Calculated properties

## Zr3C2Bi (P6_3/mmc, no. 194)
r²SCAN results
DOS(E_F)/(mean DOS on the fuller side): 0.622
avg. density of states g(E) (fuller side): 0.51 per eV per atom